DFT results

1. C on Si's site with added H near the interface of SiO2 on 4H-SiC(11-20), 0.9 Å into the 4H-SiC from interface 1: r²SCAN (remark: one site in one model; not checked against measurements) H trapping energy relative to the H interstitial 6.8 Å into 4H-SiC (positive = bound), EF = EV of 4H-SiC 2.47 eV, dissociation energy to interstitial H 6.8 Å inside the 4H-SiC, Fermi level at the middle of the 4H-SiC band gap 2.58 eV, energy gained by moving H from an interstitial site 6.8 Å into 4H-SiC to the bound site, EF at the conduction-band edge of 4H-SiC 2.66 eV